At the r²SCAN level, Pb₃In in contact with a-Al₂O₃ (remark: a learned potential made the glass; this method failed a lab check: effective work function on HfO₂) shows an effective work function of 3.980 eV.